First-principles data

MgC2 (P42/mnm) by HSE06 -> calculated E_g 3.7 eV